Computed values

* NaRbTe [F-43m]: LDA average electron effective mass 0.25 m_e
* MgCN2 [P6_3/mmc, no. 194], -3.6% uniaxial deformation along [1-100]: PBEsol cell volume per atom 11 Å^3/atom
* Ti5Si [R32]: r2SCAN cell volume per atom 16 Å^3/atom
* strontium titanium oxide SrTiO3 [P2_1/m, no. 11], -3% uniaxial deformation along [001]: PBEsol static dielectric constant 11 [expt.: unstrained SrTiO3 (Pm-3m): static permittivity 320 (ceramic, at 50 Hz, zero-bias value, Schering bridge)]
* LaNbS4 [P2/c]: HSE06 a-axis lattice constant 6.424 Å, unit-cell parameter b 6.759 Å, c-axis length 6.664 Å, ρ_calc 4.250 g cm⁻³, avg. NN distance r_NN 2.467 Å, lattice parameter β (conventional cell) 103.5 deg
* cinnabar (HgS) [P3221], +0.8% biaxial strain in the (11-20) plane: r2SCAN+D3(BJ) lowest ω_opt(Γ) (< 0 if imaginary) 35.95 cm^-1
* calcium lutetium tin oxide CaLu2SnO6 [R3, no. 146]: PBEsol (remark: doubtful) hole effective mass (harmonic mean over directions) 4.001 m_e
* Ti2TaGe3 [Pmmm]: r2SCAN-L DOS within ~0.2 eV of E_F 0.725 states/eV per atom
* Lu3LaN2Se2F2 [Cm, no. 8]: r2SCAN E_f -2.6 eV atom⁻¹
* Hg3Te2I2 [I2_13, no. 199]: vdW-DF-cx lowest ω_opt(Γ) (< 0 if imaginary) 17.05 cm^-1
* VF2Cl2 [P2/c, no. 13], under 4.5 GPa: rVV10 cell volume per atom 16 Å^3/atom
* Sc2CuAg [P4/mmm]: OFR2 cell volume per atom 18 Å^3/atom
* Au-Ag-In-Sn compound Au2AgIn2Sn [P-4m2, no. 115], -0.75% equibiaxial strain in (001): r2SCAN (remark: doubtful) elastic strain energy 0.215 meV/atom
* Zn2SnO4 [I41/amd], at 9 GPa: PBEsol+D3(BJ) calculated E_gap 1.0 eV
* Mn-Sn-Ni compound MnSnNi10 [C2/m, no. 12]: r2SCAN+rVV10 DOS within ~0.4 eV of E_F 0.850 states/eV per atom, spin polarisation near the Fermi level -52.07 %, largest atomic spin magnetic moment 3.695 μ_B
* MoWSi2C4 [P3m1, no. 156], +2% uniaxial deformation along [0001]: HISS cell volume per atom 11 Å^3/atom
* Ag2Lu2Se3S [Cm, no. 8], under 2 GPa: r2SCAN static dielectric constant 14
* ZrGe2O6 [P-31m, no. 162], [11-20], [0001] shear strain component = +6.75%: r2SCAN (remark: without LO-TO splitting) highest optical phonon frequency at Γ 803 cm^-1
* tantalum vanadium molybdenum oxide TaV2MoO6 [R3, no. 146]: MS1 (remark: doubtful) cell volume per atom 11 Å^3/atom
* Pt2FePd5 [I4/mmm]: vdW-DF-cx total magnetic moment per atom 0.6 μB per atom
* Al2ScCNO [R-3m, no. 166], +1.5% uniaxial deformation along [11-20]: SevenNet-l3i5+D3(BJ) (machine-learned potential) cell volume per atom 11 Å^3/atom
* magnesium palladium arsenide MgPd2As [Fm-3m, no. 225]: MS2 DOS within ~0.2 eV of E_F 0.383 states/eV per atom, ⟨v_F⟩ 5.906 10⁵ m/s
* SnCd3Se2Te2 [Fmm2, no. 42]: r2SCAN DOS within ~0.2 eV of E_F 0.140 states/eV per atom
* Sr-Mg-Ti-Pt compound SrMgTiPt2 [I-4m2, no. 119]: PET-OMat-S (machine-learned potential) cell volume per atom 21 Å^3/atom